DFT results

Zr6CO2 [P-31m], (10-10) surface, slab thickness = 9.7 Å / r2SCAN meta-GGA / work function Φ 3.06 eV
AgCuGa4 [P4/mmm], (101) surface, slab thickness = 3.4 Å / r2SCAN meta-GGA / work function Φ 4.38 eV
Mg3Y3PtSi2 [P-62m], (10-10) surface, 6.2 Å film / r2SCAN meta-GGA / work function Φ 2.99 eV
ZrTiN2 [I4_1/amd], (001) surface, slab thickness = 8.8 Å / r2SCAN meta-GGA / work function Φ 2.15 eV
YScPd2, slab cut parallel to the (110) plane, roughly 7 Å in thickness, outermost Pd sites occupied by Pt / r2SCAN meta-GGA / work function Φ 3.43 eV
MgLaCu [P-62m], (10-10) surface, slab thickness = 6.6 Å / HSE06 hybrid DFT / work function Φ 2.82 eV
Ti8Ta6Al [R-3], (10-11) surface, slab thickness = 11.8 Å / HSE06 hybrid DFT / work function Φ 3.54 eV
MoCo2, slab cut parallel to the (001) plane, thickness ≈ 8 Å, indexed as {0001} in the underlying hexagonal cell, Ni substituted for the outermost Co / DFT (PBEsol) / work function Φ 4.92 eV
Sc2SnN [P6_3/mmc], (11-20) surface, slab thickness = 8.2 Å / DFT-LDA / work function Φ 3.42 eV
HfTi2VSe8, sheet / N12 / work function Φ 5.20 eV
NiAgCu2 [I4/mmm], (100) surface, slab thickness = 9.3 Å / WC / work function Φ 4.60 eV
Mn3Au4 [I4/mmm], (110) surface, slab thickness = 9.3 Å / GAM (remark: not the ground state) / work function Φ 4.40 eV